Calculated properties

| Compound | System | Method | Remark | Result |
|---|---|---|---|---|
| NH3* → NH2* + H* on Mo(110) precovered with 12.5 CO/nm² | 1.12 nm² cell | harmonic transition-state theory on optB88-vdW//rev-vdW-DF2 | the same calculation in rev-vdW-DF2 missed its lab check on clean surfaces' barriers | log10 kf(200 °C) in s⁻¹ 1.5; log10 kf(300 °C) in s⁻¹ 3.5; log10 kf(400 °C) in s⁻¹ 4.9 |
| reaction Ru(PhEt)(chd)* → Ru(cyclo[CH2CHCHCHCHCH])(PhEt)* + H* on Ru(0001) | PhEt: ethylbenzene, chd: 1,3-cyclohexadiene | harmonic transition-state theory on rev-vdW-DF2 | this method missed its lab check on barriers | log10 kf(200 °C) in s⁻¹ 1.7; log10 kf(300 °C) in s⁻¹ 3.7; log10 kf(400 °C) in s⁻¹ 5.2; log10(k_rev/s⁻¹) at 300 °C, per site at unit coverages -16.9; log₁₀ of the surface reaction probability per collision from the gas phase at 300 °C 0.0 |
| dissociation of adsorbed NH2 into adsorbed NH and H on Rh(211) | - | harmonic transition-state theory on rev-vdW-DF2 | this method missed its lab check on barriers | log10 kf(200 °C) in s⁻¹ 2.0; log10 kf(300 °C) in s⁻¹ 4.0; log10 kf(400 °C) in s⁻¹ 5.4; log10(k_rev/s⁻¹) at 300 °C, per site at unit coverages 4.7 |
| the reaction Ir(acac)(CO)2* → Ir(CH3C(O)CC(CH3)O)(CO)2* + H* on Ir(111) precovered with 2.5 acac per nm² | 1.61 nm² cell, acac: acetylacetonate | harmonic transition-state theory on RPBE//rev-vdW-DF2 | may be too fast, as any rise to the separated fragments isn't counted; the reactant is unbound in this method, so this means little | log10 kf(200 °C) in s⁻¹ -10.3; log10 kf(300 °C) in s⁻¹ -6.5; log10 kf(400 °C) in s⁻¹ -3.7 |